Calculations on Ca on Ga's site next to interstitial H in β-Ga2O3 (space group C2/m) (charge 0, on the Ga site with 6 O at 1.94 to 2.07 Å, atom: O with 2 Ga at 1.79 to 1.80 Å and 1 Ca at 2.15 Å, 2.2 Å from the defect) with PBEsol ΔSCF on r2SCAN geometries (remark: such values missed their lab check) yield an O 1s binding energy shift with respect to the corresponding site in the pristine bulk of -0.69 eV and an O 1s XPS chemical shift vs. the mean of all oxygen sites in the defect-free crystal of -0.58 eV.

With PBEsol ΔSCF on r2SCAN+rVV10 geometries, we obtain for an O atom (in C3H8AlO2; bonded to H and Al; accepting an H bond from O) of the adsorbed product of the step O-AlMe(OiPr)* + H2O → O-Al(OH)(OiPr)* + CH4 (earlier: AlMe2(OiPr) monomer binds at O-H and loses Me as CH4) on hydroxylated hexagonal La2O3(0001), with 10.0 OH per nm² (coverage 0.83 per nm²) (remark: not checked against measurements; one of several forms of this termination; the surface is metastable, as it has a lower form; the product may have lower forms; a little less sure, as it converged slowly) an O 1s binding energy shift relative to O bonded to 2 H in gas-phase H2O of -4.12 eV.

With LAK ΔSCF on r2SCAN geometries, we obtain for a random atom in amorphous In-Zn oxide (In:Zn = 1:3) (defect-free) (remark: not checked against measurements; a learned potential made the glass) an O 1s XPS binding energy shift from the oxygen average of the defect-free film, mean of the 22 sites coordinated to 1 In and 3 Zn of 0.11 eV, an O 1s XPS binding-energy shift from the element's average in the defect-free film (mean over the 9 sites 4-fold coordinated by Zn) of 0.16 eV, a mean Zn 2p binding energy of 14 sites minus that of all Zn atoms in the defect-free film of -0.02 eV, a lowest of 14 site-resolved zinc 2p binding-energy shifts, with the zinc mean in the defect-free film taken as zero of -0.45 eV, a Zn 2p core-level binding energy shift relative to the Zn average in the defect-free film (maximum over 14 sites) of 0.62 eV and a Zn 2p XPS BE shift variability between sites (1 SD, n = 14) of 0.27 eV.

With r2SCAN ΔSCF, we obtain for an O atom (of a hydroxyl; neighbours Ga at 1.87 Å (which has 5 O), Ga at 1.98 Å (5 O); H at 0.980 Å; 0.98 Å from the defect) at interstitial H (charge +1; as a hydroxyl; nearest metals Ga at 2.4 Å, Zn at 2.5 Å, Ga at 2.6 Å, Ga at 3.0 Å and Ga at 3.1 Å) in amorphous Ga-Zn-O with Ga:Zn = 2:1 (remark: a learned potential made the glass; without the cell's charged background, about 0.2 eV higher per unit of positive charge) an E_B(O 1s) − ⟨E_B(O 1s, defect-free film)⟩ of 1.37 eV.

With r2SCAN ΔSCF, we obtain for an O atom (neighbours Zn at 1.86 Å (which has 4 O), Zn at 1.93 Å (4 O), In at 2.08 Å (4 O); 2.63 Å from the defect) at an O vacancy holding one H (charge -1; as H on metal; the missing O was bonded to 1 In, 1 Ga and 1 Zn; nearest metals Ga at 1.6 Å, Zn at 1.7 Å, In at 2.5 Å, Zn at 3.2 Å and Ga at 3.2 Å) in amorphous indium gallium zinc oxide with an atomic ratio of In:Ga:Zn = 1:2:1 (remark: not checked against measurements; a learned potential made the glass; metals trap two of the electrons, and in HSE06 such forms are almost never as stable as charge +1; without the cell's charged background, about 0.2 eV higher per unit of positive charge) an E_B(O 1s) − ⟨E_B(O 1s, defect-free film)⟩ of -0.60 eV.

Calculations on an O atom (bonded to H and C; donating an H bond to O) of intact adsorbed acetic acid on clean surface of Al2O3 in the amorphous phase (surface concentration Γ = 0.90 nm⁻²) with r2SCAN ΔSCF on r2SCAN+rVV10 geometries (remark: not checked against measurements; one small patch, and a learned potential made the glass; at best metastable, as a reacted form is lower) yield an O 1s core-level shift with respect to the O atom bound to H and C in gaseous AcOH of -0.12 eV, an O 1s initial-state CLS relative to the O bonded to H and C in the free AcOH molecule of 1.33 eV and a core-hole screening contribution to the O 1s binding-energy shift relative to O bonded to H and C in gaseous AcOH of -1.45 eV.

With HSE06 ΔSCF, we obtain for an O atom (bonded to 2 Si at 1.79 to 1.91 Å and 1 In at 2.19 Å; 2.4 Å from the defect's centre; 0.4 Å into the amorphous SiO2 from the interface) at interstitial O (charge -2; 1.6 Å into the amorphous SiO2 from the interface) in a stack of a-SiO2/a-InGaZnO4 stack (remark: atoms' shifts narrowly missed their lab check; one small model of the interface; includes a wider rearrangement of the stack; atoms move off their sites; includes this model's interface dipole) an O 1s core-level shift with respect to the mean binding energy in the interior of a-InGaZnO4 without the defect of -0.91 eV.

Calculations on an O atom (of a hydroxyl; neighbours In at 2.23 Å (which has 5 O), In at 2.25 Å (5 O), In at 2.29 Å (6 O); H at 0.993 Å; 0.99 Å from the defect) at interstitial H (charge +1; as a hydroxyl; nearest metals Zn at 2.3 Å, In at 2.6 Å, In at 2.7 Å, In at 2.8 Å and In at 3.0 Å) in amorphous In-Zn-O with In:Zn = 2:1 with r2SCAN ΔSCF (remark: a learned potential made the glass; without the cell's charged background, about 0.2 eV higher per unit of positive charge) yield an E_B(O 1s) − ⟨E_B(O 1s, defect-free film)⟩ of 1.34 eV.

Calculations on an O atom (bonded to 1 Si at 1.61 Å and 1 Ti at 1.96 Å with an angle of 130°; 2.4 Å from the defect's centre; 2.0 Å into the amorphous SiO2 from the electrode's outer plane) at an O vacancy (2.0 Å into the amorphous SiO2 from the electrode's outer plane) in a stack of amorphous SiO2 between TiN(001) electrodes with 1.7 more O per nm² with r2SCAN ΔSCF (remark: atoms' shifts narrowly missed their lab check; one small model of the interface; the shift's zero is unsure by a few tenths of an eV) yield an E_B(O 1s) − ⟨E_B⟩(O 1s in defect-free amorphous SiO2, 3–5.5 Å from the metal) of -2.19 eV.

Calculations on N on O's site next to a vacancy of O in alpha-SnO (space group P4/nmm) (charge +1, atom: O with 4 Sn at 2.15 to 2.42 Å, 2.4 Å from the defect) with r2SCAN ΔSCF (remark: such values missed their lab check) yield a change in oxygen 1s binding energy from its perfect-crystal value of 0.19 eV, an initial-state contribution to the O 1s core-level shift relative to the perfect crystal of 0.34 eV and a core-hole screening component of the oxygen 1s XPS chemical shift vs. the defect-free crystal of -0.15 eV.

With r2SCAN ΔSCF, we obtain for an O atom (neighbours Zn at 1.99 Å (which has 4 O), Zn at 2.04 Å (4 O), Zn at 2.06 Å (4 O), In at 2.21 Å (5 O); 3.72 Å from the defect) at interstitial H (charge -1; as H on metal; nearest metals Zn at 1.7 Å, Zn at 1.7 Å, Zn at 2.5 Å, Zn at 2.7 Å and In at 3.0 Å) in amorphous indium gallium zinc oxide with an atomic ratio of In:Ga:Zn = 2:1:3 (remark: not checked against measurements; a learned potential made the glass; usually not the lowest form at this charge; includes a lasting rearrangement of the glass; without the cell's charged background, about 0.2 eV higher per unit of positive charge) an E_B(O 1s) − ⟨E_B(O 1s, defect-free film)⟩ of 0.37 eV.

With r2SCAN ΔSCF on HSE06 geometries, we obtain for an O atom (bonded to 1 Si at 1.67 Å and 2 Hf at 2.12 to 2.31 Å; 5.3 Å from the defect's centre; 0.5 Å into the monoclinic HfO2 from the interface) at an O vacancy (charge 0; 1.9 Å into the amorphous SiO2 from the interface) in a stack of monoclinic HfO2(001) slab supported on non-crystalline SiO2 (remark: atoms' shifts narrowly missed their lab check; one small model of the interface) an O 1s core-level shift (CLS) referenced to the same atom in the defect-free cell of -0.05 eV.

Calculations on an O atom (bonded to 3 Si at 1.81 to 1.84 Å; 0.4 Å from the defect's centre; 2.6 Å into the 4H-SiC from the interface) at a C vacancy (charge 0; 2.2 Å into the 4H-SiC from the interface) in a stack of SiO2 on (11-20) 4H-SiC with HSE06 ΔSCF (remark: atoms' shifts narrowly missed their lab check; one small model of the interface; atoms move off their sites; includes this model's interface dipole) yield an O 1s core-level shift with respect to the mean binding energy in the interior of a-SiO2 without the defect of 0.82 eV.

With LAK ΔSCF on r2SCAN geometries, we obtain for a hydroxyl's O at an O vacancy holding two H (charge +2) in In2O3 in the amorphous phase (remark: a learned potential made the glass; without the cell's charged background, about 0.2 eV higher per unit of positive charge) a mean O 1s binding energy of 7 sites minus that of all O atoms in the defect-free film of 2.14 eV, a lowest of 7 site-resolved oxygen 1s binding-energy shifts, with the oxygen mean in the defect-free film taken as zero of 1.63 eV and an O 1s core-level binding energy shift relative to the O average in the defect-free film (maximum over 7 sites) of 2.79 eV.

Calculations on an O atom (bonded to 2 Si at 1.60 to 1.62 Å with an angle of 125°; 4.2 Å from the defect's centre; 2.8 Å into the amorphous SiO2 from the interface) at an O vacancy (charge 0; 2.9 Å into the amorphous SiO2 from the interface) in a stack of a-Al2O3/a-SiO2 stack with PBEsol ΔSCF on HSE06 geometries (remark: atoms' shifts narrowly missed their lab check; one small model of the interface) yield an O 1s core-level shift (CLS) referenced to the same atom in the defect-free cell of 0.02 eV, an O 1s initial-state shift referenced to the same atom without the defect of 0.01 eV and a screening part of the defect-induced O 1s core-level shift (same atom, with vs. without the defect) of 0.01 eV.

With HSE06 ΔSCF on r2SCAN geometries, we obtain for an O atom (neighbours Ga at 1.79 Å (which has 4 O), Ga at 1.96 Å (5 O), Zn at 1.97 Å (4 O)) in amorphous Ga-Zn oxide (Ga:Zn = 5:1) (defect-free, quenched sample 8) (remark: not checked against measurements; a learned potential made the glass) an E_B(O 1s) − ⟨E_B(O 1s, defect-free film)⟩ of -0.49 eV.

With r2SCAN ΔSCF on HSE06 geometries, we obtain for an O atom (bonded to 1 Al at 1.81 Å and 2 Ga at 1.88 to 1.94 Å; 4.5 Å from the defect's centre; 0.1 Å into the amorphous Al2O3 from the interface) at an O vacancy (charge +2; 0.2 Å into the amorphous InGaZnO4 from the interface) in a stack of amorphous Al2O3 on amorphous InGaZnO4 (remark: atoms' shifts narrowly missed their lab check; one small model of the interface; includes a wider rearrangement of the stack; not converged with the cell's size) an O 1s core-level shift with respect to the mean binding energy in the interior of a-Al2O3 without the defect of 0.65 eV.

With r2SCAN ΔSCF, we obtain for an O atom (of a hydroxyl; neighbours Zn at 2.02 Å (which has 4 O), In at 2.15 Å (6 O), In at 2.26 Å (6 O); H at 1.003 Å; 1.0 Å from the defect) at interstitial H (charge +1; as a hydroxyl; nearest metals Zn at 2.2 Å, Zn at 2.5 Å, In at 2.6 Å, In at 2.6 Å and In at 2.8 Å) in amorphous In-Zn-O with In:Zn = 1:2 (remark: a learned potential made the glass; without the cell's charged background, about 0.2 eV higher per unit of positive charge) an E_B(O 1s) − ⟨E_B(O 1s, defect-free film)⟩ of 1.21 eV.

Calculations on an O atom (bonded to 2 Al at 1.77 to 1.87 Å and 1 In at 2.16 Å; 2.4 Å from the defect's centre; 0.6 Å into the amorphous Al2O3 from the interface) at an O vacancy (charge 0; 0.4 Å into the amorphous Al2O3 from the interface) in a stack of a-Al2O3/a-In3GaZn2O8 stack with HSE06 ΔSCF (remark: atoms' shifts narrowly missed their lab check; one small model of the interface) yield an O 1s core-level shift with respect to the mean binding energy in the interior of a-Al2O3 without the defect of -0.04 eV.

With all-electron r2SCAN ΔSCF on r2SCAN+rVV10 geometries, we obtain for an O atom (bonded to H and C) of gaseous butanol (BuOH) (isolated molecule) an O 1s binding energy shift relative to O bonded to 2 H in gas-phase H2O of -1.23 eV.

Calculations on an O atom (neighbours In at 2.03 Å (which has 5 O), In at 2.05 Å (5 O), In at 2.08 Å (5 O); 3.04 Å from the defect) at interstitial H (charge -1; as H on metal; nearest metals Zn at 1.7 Å, Zn at 1.9 Å, In at 2.3 Å, Zn at 2.5 Å and Zn at 3.1 Å) in amorphous indium gallium zinc oxide with an atomic ratio of In:Ga:Zn = 5:1:6 with HSE06 ΔSCF on r2SCAN geometries (remark: not checked against measurements; a learned potential made the glass; usually not the lowest form at this charge; includes a lasting rearrangement of the glass; without the cell's charged background, about 0.2 eV higher per unit of positive charge) yield an E_B(O 1s) − ⟨E_B(O 1s, defect-free film)⟩ of -0.09 eV.

With HSE06 ΔSCF on r2SCAN geometries, we obtain for an O atom (neighbours Ga at 1.88 Å (which has 5 O), Ga at 1.98 Å (6 O), In at 2.18 Å (5 O), In at 2.50 Å (4 O); 2.75 Å from the defect) at an O vacancy (charge 0; the missing O was bonded to 4 In; nearest metals In at 1.6 Å, In at 2.2 Å, In at 2.2 Å, In at 2.6 Å and In at 3.6 Å) in amorphous In-Ga oxide (In:Ga = 2:1) (remark: not checked against measurements; a learned potential made the glass) an E_B(O 1s) − ⟨E_B(O 1s, defect-free film)⟩ of -0.09 eV.

Calculations on an O atom (bonded to C; O-C 1.16 Å; one of 3 alike) of intact adsorbed Ni(CO)4 on clean (111) surface of copper (surface concentration Γ = 1.14 nm⁻²) with RPBE ΔSCF on r2SCAN+rVV10 geometries (remark: not checked against measurements) yield an O 1s binding energy shift relative to O bonded to C in gas-phase Ni(CO)4 (work function of the adsorbate-free surface added) of -3.66 eV.

Calculations on an O atom (bonded to 3 Al at 1.75 to 1.94 Å; 2.4 Å from the defect's centre; 3.0 Å into the amorphous Al2O3 from the electrode's outer plane) at an O vacancy (1.2 Å outside the electrode's outer plane) in a stack of amorphous Al2O3 between Mo(110) electrodes with 6.2 more O per nm² with r2SCAN ΔSCF (remark: atoms' shifts narrowly missed their lab check; one small model of the interface; the stack has a lower, rebuilt form; the shift's zero is unsure by a few tenths of an eV) yield an E_B(O 1s) − ⟨E_B⟩(O 1s in defect-free amorphous Al2O3, 3–5.5 Å from the metal) of -0.66 eV.